LC-ωPBE run on FrAgCu2S2 (No. 15), C2/c configuration (remark: doubtful: it includes the strain energy of another functional's geometry) finished: total energy minus that of the C2/m configuration in which 67% of pairs are unlike = 0.301 meV per atom
DFT-HSE06 run on HfSiGe2O8 (No. 2), ordering with P-1 symmetry, 50% of pairs unlike finished: total energy minus that of the C2/m configuration in which 67% of pairs are unlike = 18.82 meV per atom
r2SCAN+SOC run on HfZn3AlGa2 (No. 15) (remark: doubtful: it includes the strain energy of another functional's geometry) finished: total energy minus that of the C2/m configuration in which 67% of pairs are unlike = 1.317 meV per atom
DFT-HSE06 run on Sr6AsP2At3 (No. 12), ordering with C2/m symmetry, 33% of pairs unlike finished: total energy minus that of the C2/m configuration in which 67% of pairs are unlike = 0.374 meV per atom